DFT results

r²SCAN+rVV10 gives the (112) surface of Ag4SnSe5 (I4/m) a work function Φ of 5.28 eV.
r²SCAN+rVV10 predicts that rhombohedral CdAl3Sb3Te (R3m) has a calculated Eg of 1.59 eV.
When SnO (P4/nmm) is measured, the density is 6.45 g/cm³ (tetragonal, 298 K) and the cohesive energy is 4.3 eV per atom (heat of atomization of crystalline solid). r²SCAN+rVV10 predicts that α-stannous oxide has a mass density of 6.52 g cm⁻³, a decomposition energy ΔEd (compound minus competing phases) of 39 meV atom⁻¹, a cohesive energy of 4.58 eV per atom and a N(EF) of 0.02 per eV per atom.
r²SCAN predicts that HfFe3 (P63/mmc) has a volume of 14.0 Å³/atom.
r²SCAN predicts that orthorhombic copper cadmium germanium sulfide has an electron band mass of 0.19 m_e.
r²SCAN+rVV10, for its lowest face gives orthorhombic Y3HgSe2 (Immm) an E_surf of 0.90 J/m² and a workfunction ϕ of 3.44 eV.
r²SCAN gives the (133) surface of orthorhombic Y2Co5B4 (Fmmm) a surface energy of 2.27 J/m².
the study of doping limits (r²SCAN, against HSE06's band edges) predicts that tetragonal Ag2InBS4 (I-4) has an n-type dopability limit below the conduction-band minimum (CBM) of 0.84 eV and a p-type pinning level E_pin − E_VBM of 0.07 eV.
r²SCAN+rVV10 gives CsBa3Ga5Se10Cl2 (P1) a total magnetic moment per atom of 0.00 Bohr magnetons per atom.
r²SCAN gives monoclinic TlHgSe (P2_1/c) a mass density of 8.50 g cm⁻³, a decomposition energy ΔEd (compound minus competing phases) of 61 meV atom⁻¹ and a cohesive energy of 1.95 eV per atom.
r²SCAN predicts that Ba5Sn3 (I4/mcm) has a mass density of 4.90 g cm⁻³, a decomposition energy ΔEd (compound minus competing phases) of 16 meV atom⁻¹, a cohesive energy of 3.27 eV per atom and a N(EF) of 0.21 per eV per atom.
r²SCAN gives the (21-37) surface of rhombohedral Nb2W3Mo2 (R-3m) a work function Φ of 3.99 eV.
r²SCAN predicts that tetragonal KRuP (P4/nmm) has a heat of formation of -0.67 eV per atom.
r²SCAN+D4 gives rhombohedral Sb2Se2S (R-3m) a mass density of 5.46 g cm⁻³ and a decomposition energy ΔEd (compound minus competing phases) of 25 meV atom⁻¹.
r²SCAN+rVV10 predicts that tetragonal Sr8Bi5I (I-4) has a heat of formation of -1.25 eV per atom.
r²SCAN predicts that the (001) surface of orthorhombic ScPtCd (Cmcm) has a work function Φ of 4.03 eV.
r²SCAN predicts that hexagonal SmCo4B (P6/mmm) has a mass density of 8.76 g cm⁻³, a decomposition energy ΔEd (compound minus competing phases) of 60 meV atom⁻¹ and a N(EF) of 0.53 per eV per atom.
r²SCAN predicts that the (10-1) surface of monoclinic Ba2AlGe2 (C2/m) has a work function Φ of 1.98 eV.
r²SCAN predicts that rhombohedral FeCo3Ni3 (R3m) has a volume of 10.8 Å³/atom.
r²SCAN predicts that the (221) surface of orthorhombic Mg2Pt5Ge (Cmmm) has a r2SCAN energy change on adsorption of H2O without dissociation of -0.85 eV.
r²SCAN gives the (10-1) surface of monoclinic LiBa2ReN4 (P2_1/m) an ionization potential (IP) of 2.83 eV.
r²SCAN+rVV10, averaged at 300 K gives SrAl4O7 (C2/c) an average effective mass of holes of 2.06 m_e.
r²SCAN gives cubic MnPd3Cu4 (Im-3m) a volume of 13.2 Å³/atom.
r²SCAN predicts that the (010) surface of NaSrFe4As4 (Cmmm) (remark: on (010), O next to Na and Sr, H to As) has a final-state energy for H2O dissociation onto adjacent sites (r2SCAN) of -0.68 eV.
the study of adsorption in BEEF-vdW (on RPBE's structures) gives the (100) surface of tetragonal Hf5FeSb2 (I4/mcm) a σ_BEEF-vdW(ΔE_ads(O)) of 0.33 eV.
r²SCAN+rVV10 predicts that Cu2HfSe3 (C2/m) has a total magnetic moment per atom of 0.00 Bohr magnetons per atom.
r²SCAN+rVV10 predicts that Bi5S8 (F-43m) has a mass density of 5.60 g cm⁻³, a decomposition energy ΔEd (compound minus competing phases) of 138 meV atom⁻¹, a cohesive energy of 3.17 eV per atom and a N(EF) of 0.24 per eV per atom.
r²SCAN predicts that rhombohedral Ba4Nb2WO12 (R3m) has an elongation of the Wulff polyhedron of 1.
r²SCAN+rVV10 predicts that orthorhombic BiSc3Te2 (Immm) has a r2SCAN full-QHA average linear CTE at 300 K of 14.5 10⁻⁶/K and a r²SCAN fraction of the positive part of CTE(300 K) compensated by modes with γi < 0 of 0.00 %.
r²SCAN+rVV10 predicts that the (0001) surface of trigonal SnIr2O6 (P-31m) has a surface energy of 1.21 J/m².
r²SCAN gives the (112) surface of Pd3Hg (I4/mmm) a work function Φ of 4.94 eV.
r²SCAN+U with independent particles and HSE06's gap predicts that tetragonal Cs2NiO2 (I4/mmm) (gap: HSE06, wavelength: 589, thickness: 500) has a linear absorption coefficient at a wavelength of 589 nm of 0.00 per μm, a photovoltaic efficiency limit for an absorber thickness of 500 nm of 0.0 %, an ion-clamped dielectric constant within the independent-particle approximation (IPA) of 3.10 and an Abbe number of 23.1.